r2SCAN meta-GGA predicts that a Zn atom (bonded to 4 O; to 5 O without the defect; 2.90 Å from the defect) at interstitial H (charge -1; as H on metal; nearest metals Zn at 1.6 Å, Ga at 1.8 Å, Zn at 2.9 Å, Ga at 3.0 Å and Ga at 3.3 Å) in a-InGaZnO (In:Ga:Zn = 1:1:2) (remark: not checked against measurements; a learned potential made the glass; usually not the lowest form at this charge; includes a lasting rearrangement of the glass; without the cell's charged background, about 0.2 eV higher per unit of positive charge; with the core hole its sign may differ) has a Zn 1s binding energy shift without final-state effects, relative to the Zn average in the defect-free film of -0.42 eV and an initial-state ΔBE(Zn 1s) vs. the same atom without the defect of -0.12 eV.
binary-encounter-Bethe (BEB) theory on G0W0 levels//ωB97X-D3(BJ) predicts that gaseous B(CF3) (name: (trifluoromethyl)boron) (remark: not checked against measurements) has an electron-impact total ionization cross section (TICS) at 100 eV of 6.78 Å², an electron-impact total ionization cross section (TICS) at 200 eV of 6.06 Å², an electron-impact total ionization cross section (TICS) at 500 eV of 3.94 Å² and an electron-impact total ionization cross section (TICS) at 1000 eV of 2.50 Å².
r2SCAN+rVV10 gives the etch step (*Si)3Si(OH) + HBr(g) → (*Si)2SiBr(OH) + *SiH (HBr breaking the Si-Si back bond) on OH-terminated Si(111) (one OH per top-layer Si) (1.15 nm² surface cell) (remark: not checked against measurements) an E(product) − E(separated reactants) of -0.42 eV.
RPBE predicts that a single O adatom on the Nb(110) surface (remark: not checked against measurements) has an atomic adsorption energy with respect to the isolated atom (negative means binding) of -7.375 eV.
rev-vdW-DF2 predicts that HgI2(s) (layered form in space group I41/amd, primitive cell containing 8 formula units) (remark: this method missed its lab check on differences between like compounds; melting and decomposition are ignored; this functional's sublimation energies depend on the pseudopotentials) has a log₁₀(P_sat/Pa) at 25 °C of -1.5, a log₁₀(P_sat/Pa) at 75 °C of 0.6, a log₁₀(P_sat/Pa) at 125 °C of 2.1, a log₁₀(P_sat/Pa) at 175 °C of 3.3 and a sublimation point at 1 Torr of 399 K.
r2SCAN ΔSCF on r2SCAN+rVV10 geometries predicts that a Si atom (in a molecule with no bond to the surface; bonded to H and 3 N) of intact adsorbed SiH(NMe2)3 on hydroxylated α-Al2O3(0001), with 15.3 bridging OH per nm² (coverage 0.73 per nm²) (remark: not checked against measurements) has a ΔE_B(Si 2p3/2) vs. gas-phase SiH(NMe2)3 Si bonded to H and 3 N of -0.81 eV, an initial-state part of the Si 2p3/2 shift (relative to Si bonded to H and 3 N in gaseous SiH(NMe2)3) of -0.10 eV and a final-state (screening) part of the Si 2p3/2 shift (relative to Si bonded to H and 3 N in gaseous SiH(NMe2)3) of -0.71 eV.
HSE06 on r2SCAN geometries gives an O atom (bonded to 2 In, 1 Ga and 1 Zn at 1.93 to 2.27 Å) in a-InGaZnO (In:Ga:Zn = 3:2:1) (defect-free quenched configuration #7) (remark: such values missed their lab check; a learned potential made the glass) a ¹⁷O quadrupolar coupling constant C_Q of 3.36 MHz.
harmonic transition-state theory on optB88-vdW//rev-vdW-DF2 predicts that the reaction Rh(EtCp)(chd)* → Rh(EtCp)* + chd* on Rh(111) precovered with 7.6 O per nm² (1.57 nm² cell, chd: 1,3-cyclohexadiene) (remark: the same calculation in rev-vdW-DF2 missed its lab check on clean surfaces' barriers; the layer rearranges into a lower form than its reference; includes a transfer of charge that depends on the cell, and is probably overstated; the layer has a lower arrangement that the search missed; counts from the reactant's rearranged layer; the top may be too high, as its layer is in a higher form than the reactant's; the search may have missed a lower arrangement of the layer; DFT didn't follow the whole path; may be too fast, as any rise to the separated fragments isn't counted) has a log10 of the rate constant of the forward reaction in s⁻¹ at 200 °C of 4.0, a log10 of the rate constant of the forward reaction in s⁻¹ at 300 °C of 5.4 and a log10 of the rate constant of the forward reaction in s⁻¹ at 400 °C of 6.4.
HSE06 hybrid DFT gives Se substituted for the threefold-coordinated N of a dangling bond backed by three Ga, near the interface of Si3N4 with the polar faces of GaN (distance from interface 2 1.1 Å, within GaN, (000-1) N-face in contact with Si3N4) (remark: one site in one model; shallow levels aren't counted; the defect moves or rebonds away from this site; its depth differs with its charge) an equilibrium charge state with E_F = E_VBM of GaN of 2 e and a favored charge state under n-type-limit conditions, E_F = E_C of GaN of 0.00 e.
HSE06 hybrid DFT predicts that Si on Mg's site in Mg3CdTe4 in P-43m (an ordered alloy) (remark: a further charge may be stable) has a most positive thermodynamically stable charge state of 2 e and a lowest thermodynamically stable charge state of 0.00 e.
PBEsol on r2SCAN+rVV10 geometries gives a (001) superlattice composed of the perovskites SrTiO3 and SrZrO3 (alternating 3 and 1 cation layers, stress-free, SG Pc (No. 7), pseudocubic a ≤ b) (remark: not checked against measurements; its symmetry isn't settled) an avg. Zr Born effective charge (BEC, aa component) of 6.06 e, an average Born dynamical charge of Zr along b of 6.06 e, an average c-axis Born charge of zirconium of 6.89 e, an avg. O Born effective charge (BEC, aa component) of -2.98 e, an average Born dynamical charge of O along b of -2.98 e and an average c-axis Born charge of oxygen of -3.10 e.
detailed balance with unit sticking on r2SCAN+rVV10//rev-vdW-DF2 predicts that adsorbed Mo(PF3)6 on Si-terminated Mo3Si(110) (remark: the same calculation in rev-vdW-DF2 missed its lab check on binding energies) has a log10 of the desorption rate constant in s⁻¹ at 200 °C of 11.5, a log10 of the desorption rate constant in s⁻¹ at 300 °C of 12.5 and a log10 of the desorption rate constant in s⁻¹ at 400 °C of 13.2.